Calculated properties

crystal  symmetry  system  theory  result
NaBe4As3  R-3m  neutral Be vacancy (4-fold site), 32-atom cell  HSE06  computed gap between filled and empty levels 0.000 eV
monoclinic Ag₂HgSnSSe₃  Cm, No. 8  Cd substituting for Hg, 1 in 4  r2SCAN  computed gap between filled and empty levels 0.059 eV
Ga<sub>4</sub>NP<sub>3</sub>  R3m  Si substitutional on P (site 2 of 3), 1 in every 12 substituted  LC-ωPBE  computed gap between filled and empty levels 0.000 eV
m-ZrO<sub>2</sub>  -  Mo substitutional on Zr, 1 in every 8 substituted  DD-RSH-CAM  computed gap between filled and empty levels 4.471 eV; net spin moment of the cell 2 μB; largest spin moment on one atom 1.324 μB
Cd<sub>4</sub>Hg<sub>3</sub>S<sub>5</sub>Se<sub>2</sub>  Cm  P substitutional on S (site 4 of 5), 1 in every 15 substituted  AM05  computed gap between filled and empty levels 0.000 eV
H<sub>2</sub>NiC<sub>2</sub>N<sub>4</sub>  Pnnm  Bi substitutional on Ni, 1 in every 4 substituted  TPSS  computed gap between filled and empty levels 0.000 eV
Rb<sub>2</sub>P<sub>3</sub>  Fmmm  neutral P-site vacancy (site 2 of 2), supercell of 30 atoms  HSE06  computed gap between filled and empty levels 0.645 eV; net spin moment of the cell 1 μB; largest spin moment on one atom 0.191 μB
Na<sub>7</sub>PbLi<sub>8</sub>S<sub>8</sub>  Cm  middle pair  PBEsol0  computed gap between filled and empty levels 2.228 eV
ordered FeTe<sub>1.5</sub>Se<sub>0.5</sub>  Pm  neutral Se antisite on the Te site (site 2 of 3), supercell of 24 atoms  LDA  computed gap between filled and empty levels 0.000 eV
ScGa<sub>3</sub>Al<sub>2</sub>N<sub>6</sub>  P-4m2  neutral N-site vacancy (site 2 of 3), supercell of 48 atoms  HSE06  computed gap between filled and empty levels 0.000 eV
Ge<sub>8</sub>SnSe<sub>7</sub>  Pm  middle pair  HSE06  computed gap between filled and empty levels 0.000 eV
Cs<sub>3</sub>CdCl<sub>5</sub>  I4/mcm  neutral Cd-site vacancy, supercell of 36 atoms  HSE06  computed gap between filled and empty levels 2.360 eV